Computed values

crystal, space group, theory, remark, "energy of mixing ΔE_mix (reference states: ZrAgZn and ZrAuZn, both in space group P-6m2) [meV/atom]"
Zr2AgAuZn2, Amm2, r2SCAN+SOC, doubtful: it includes the strain energy of another functional's geometry, -2.592